Computed values

crystal, space group, system, method, remark, result
zincblende indium phosphide, -, "Be–P defect pair (Be_In–P_In), charge 0, Cs symmetry, local vibrational mode: the 8th highest of 13 found about its light atoms, mostly of atoms other than the defect's Be and P, in a phonon gap", DFT-r2SCAN, further local modes may be missing, "share of the mode's kinetic energy (on a P 2.28 Å from the defect's P, the higher in share of 2 such) 0.32; share of the mode's kinetic energy (on a P 2.28 Å from the defect's P, the lower in share of 2 such) 0.29; share of the mode's kinetic energy (on a P 2.31 Å from the defect's P) 0.22; share of the mode's kinetic energy (on a P 2.24 Å from the defect's Be) 0.03"
2H-WSe2, P63/mmc, "Re on W's site next to interstitial H, 2H polytype, at the measured lattice, charge 0, C2v symmetry, local vibrational mode: the 2nd highest of 3", DFT-r2SCAN, -, share of the mode's kinetic energy (on the defect's H) 0.99; angle of the motion from the c axis (for the defect's H) 90 degrees
zinc-blende AlAs, F-43m, "C on As's site next to interstitial H, charge -2, C2v symmetry, local vibrational mode: the 5th highest of 14", DFT-r2SCAN, -, "share of the mode's kinetic energy (on the defect's C) 0.78; share of the mode's kinetic energy (on an Al 1.98 Å from the defect's C, the higher in share of 2 such) 0.09; share of the mode's kinetic energy (on an Al 1.98 Å from the defect's C, the lower in share of 2 such) 0.09; share of the mode's kinetic energy (on the defect's H) 0.04; angle of the motion from a ⟨110⟩ direction (for the defect's C) 1 degrees"
c-indium oxide, -, "Mo–Si defect pair (Mo_In–Si_In), charge +2, C1 symmetry, local vibrational mode: the 2nd highest of 4 found about its light atoms", DFT-r2SCAN, -, "share of the mode's kinetic energy (on the defect's Si) 0.36; share of the mode's kinetic energy (on an O 1.70 Å from the defect's Si, the highest in share of 3 such) 0.29; share of the mode's kinetic energy (on an O 1.70 Å from the defect's Si, the 2nd highest in share of 3 such) 0.15; share of the mode's kinetic energy (on an O 1.70 Å from the defect's Si, the 3rd highest in share of 3 such) 0.09; angle of the motion from a ⟨111⟩ direction (for the defect's Si) 27 degrees"
zinc-blende GaAs, F-43m, "O on As's site next to Si on As's site, charge 0, Cs symmetry, local vibrational mode: the highest of 6", DFT-r2SCAN, -, "share of the mode's kinetic energy (on the defect's Si) 0.78; share of the mode's kinetic energy (on a Ga 2.34 Å from the defect's Si) 0.13; share of the mode's kinetic energy (on a Ga 2.37 Å from the defect's Si, the higher in share of 2 such) 0.03; share of the mode's kinetic energy (on a Ga 2.37 Å from the defect's Si, the lower in share of 2 such) 0.03; angle of the motion from a ⟨100⟩ direction (for the defect's Si) 14 degrees"
HfO2, Pca21, "C on O's site next to Sc on Hf's site, charge +2, at a 3-fold site of O, C1 symmetry, local vibrational mode: the 2nd highest of 2, an asymmetric O-C-O stretch", DFT-r2SCAN, -, share of the mode's kinetic energy (on the defect's C) 0.59; share of the mode's kinetic energy (on an O 1.41 Å from the defect's C) 0.20; share of the mode's kinetic energy (on an O 1.40 Å from the defect's C) 0.14
alpha-tin monoxide, -, "H–H defect pair (Hᵢ–Hᵢ), charge +2, C1 symmetry, local vibrational mode: the 2nd highest of 6, mainly a stretch of O-H", DFT-r2SCAN, the structure may be metastable in r2SCAN, share of the mode's kinetic energy (on the defect's H with the longer distance to its nearest O) 0.94; share of the mode's kinetic energy (on an O 0.99 Å from the defect's H) 0.06; angle of the motion from the c axis (for the defect's H with the longer distance to its nearest O) 42 degrees
α-alumina, -, "C–Cu defect pair (C_O–Cuᵢ), charge 0, C1 symmetry, local vibrational mode: the 2nd highest of 2", DFT-r2SCAN, may lie within the host's longitudinal optical band, share of the mode's kinetic energy (on the defect's C) 0.68; share of the mode's kinetic energy (on an Al 1.92 Å from the defect's C) 0.05; share of the mode's kinetic energy (on an Al 1.95 Å from the defect's C) 0.03; angle of the motion from the c axis (for the defect's C) 86 degrees